Computed values

1. Ni8O9 in No. 71: r2SCAN+U density 6.32 g/cm³, states at Fermi level 0.257 per eV per atom
2. N4H9I3 in R3m: r2SCAN+D4 density 2.91 g/cm³, energy above competing phases 319 meV/atom
3. Tl2SnS3 in No. 11: r²SCAN net magnetic moment 0.00 μB/atom
4. ordered LiBr0.2Cl0.8 in No. 63: GGA-PBE formation energy -1.79 eV/atom
5. SrCa(CO3)2 in No. 26: r²SCAN calculated least direct gap 5.55 eV
6. La2IrAu in No. 57: r²SCAN volume 26.1 Å³/atom
7. BaLu2HfO6 in No. 146: HSE calculated band gap 6.12 eV
8. Rb2ZrTe3 in Cmcm: GGA-PBE calculated least direct gap 0.72 eV
9. LiSrZr2F11 in No. 12: r²SCAN formation energy -3.96 eV/atom
10. CdAs2O6 in No. 162: Slack's formula on r2SCAN+rVV10's elastic constants lattice thermal conductivity at 300 K by Slack's formula 8.5 W/(m K)
11. BeB2C2 in No. 26: r²SCAN volume 7.9 Å³/atom
12. G-phase Zr6Co16Ge7: r²SCAN formation energy -0.40 eV/atom